Simulation summary

rev-vdW-DF2//r2SCAN+rVV10 run on (10-14) MnCl2 surface, reaction Mn* + 2 Cl* + 2 NH3(g) → Mn vacancy + MnCl2(NH3)2(g) at a top Mn atom (originally bonded to 5 Cl), 1.58 nm² cell (remark: not checked against measurements) finished: overall reaction energy, normalized per atom removed = 0.50 eV
optB88-vdW//r2SCAN+rVV10 run on F/NH-terminated amorphous Si3N4 (4.3 F nm⁻², 4.3 NH nm⁻²), reaction RuO4 → RuO4* (with its Ru=O added across a bond of the surface's Si, which opens), 1.16 nm² cell (remark: not checked against measurements; its edge-sharing tetrahedra may be unusually reactive; one patch of a glass that a learned potential made; the slab has a lower form) finished: reaction energy with the products still adsorbed and the surface annealed, referenced to the separated reactants = -0.24 eV
collision-limit rate theory on ωB97M-V//ωB97X-D3(BJ) run on homogeneous gas reaction in which TiCl4 and AlH3 swap ligands to yield TiHCl3 and AlH2Cl (remark: not checked against measurements; no saddle was found, and the real rate may be far lower) finished: common logarithm of an upper bound on the second-order rate coefficient in cm³ molecule⁻¹ s⁻¹ at 100 °C in the infinite-pressure limit = -9.4, common logarithm of an upper bound on the second-order rate coefficient in cm³ molecule⁻¹ s⁻¹ at 200 °C in the infinite-pressure limit = -9.3, common logarithm of an upper bound on the second-order rate coefficient in cm³ molecule⁻¹ s⁻¹ at 300 °C in the infinite-pressure limit = -9.3, common logarithm of an upper bound on the second-order rate coefficient in cm³ molecule⁻¹ s⁻¹ at 400 °C in the infinite-pressure limit = -9.2
r2SCAN + Boltzmann transport with a constant mean free path run on Hf3Si2 (space group P4/mbm), r2SCAN structure (remark: this method missed its lab check; a component's sign depends on the scattering that is assumed) finished: ordinary Hall coefficient R_0 at 295 K in a weak field parallel to a (negative for electron-like carriers) = 1.06 ×10⁻¹⁰ m³/C, ordinary part of the weak-field Hall coefficient at 295 K for H//c (R_H < 0 if electron-like) = 2.07 ×10⁻¹⁰ m³/C, orientationally averaged weak-field ordinary Hall coefficient at 295 K = 1.39 ×10⁻¹⁰ m³/C
r2SCAN-D4//PBE0-D3(BJ) run on gas-phase reaction TaMe2 → TaMe + Me (remark: a ground state's spin is unsure) finished: BDE at 298 K = 306.0 kJ mol⁻¹
transition-state theory on optB88-vdW//r2SCAN+rVV10 run on surface product of Ru(CpEt)2 + O-H* → O-Ru(CpEt)* + HCpEt on a-TiO2 with 4.1 OH sites per square nanometer, H2 adsorbed, 1.46 nm² cell, gas at 10 Pa (remark: not checked against measurements; includes a rearrangement of the surface; one patch of a glass that a learned potential made; the adsorbed molecule has a nearly broken bond) finished: common logarithm of the fraction of sites occupied by the intact molecule at equilibrium at 250 °C, disregarding reactions = -8.7
optB88-vdW//rev-vdW-DF2 run on CH3NH2/CoSi(100) with mixed Co/Si termination (remark: the same calculation in rev-vdW-DF2 missed its lab check) finished: binding energy to the surface (negative if bound) = -1.45 eV, formation energy relative to CH4(g), NH3(g) and H2(g) = -0.42 eV
BEEF-vdW on rescaled rev-vdW-DF2 geometries run on Mo substituting for one Al atom in the outermost atomic layer of Al-terminated Al3Ta(110) (remark: the same calculation in rev-vdW-DF2 missed its lab check on pure metals) finished: formation energy of substitutional Mo on the Al site (referenced to the elemental solids) = 2.00 eV, segregation energy E_seg with respect to the same type of site at a depth of 5.3 Å (negative if this site is favoured) = 0.43 eV